Computed values

amorphous Al2O3/amorphous InGaZnO4 heterostructure, added F atom (bonded to 1 Ga at 2.04 Å, 1 Zn at 2.19 Å and 1 In at 2.32 Å; 6.3 Å into the amorphous InGaZnO4 from the interface) at an O vacancy with added F (charge +1; 6.3 Å into the amorphous InGaZnO4 from the interface) in a stack / HSE06 (remark: one small model of the interface) / ground-state intrinsic atomic orbital (IAO) charge on the fluorine atom: -0.56 e